Computed values

hexagonal NaICl2(11-20) surface (P63/mmc), 10.9 Å film
functional: r²SCAN+rVV10
conduction band minimum below the vacuum level: 4.17 eV

monoclinic HgTl2SnI4(010) surface (C2/m), 11.6 Å film
functional: TASK
conduction band minimum below the vacuum level: 2.81 eV

hexagonal Fr3As(0001) surface (P63/mmc), 5.7 Å film
functional: r2SCAN
conduction band minimum below the vacuum level: 1.70 eV

Ba2PoMnO6 (Fm-3m), (110) surface, 5.8 Å film
functional: r²SCAN+rVV10
remark: not the ground state
conduction band minimum below the vacuum level: 3.19 eV

orthorhombic BaS3(010) surface (Aea2), 8.6 Å film
functional: PBEsol+D3
conduction band minimum below the vacuum level: 3.08 eV

hexagonal Cd2ZnS3(10-10) surface (P63mc), 3.5 Å film
functional: HSE06
conduction band minimum below the vacuum level: 3.18 eV

RbVBr3, (10-10) film, about 13 Å thick
functional: PBEsol
conduction band minimum below the vacuum level: 2.42 eV

tetragonal CsAuBr3 perovskite (I4/mmm), (100) surface, 15.3 Å film
functional: r2SCAN
conduction band minimum below the vacuum level: 5.25 eV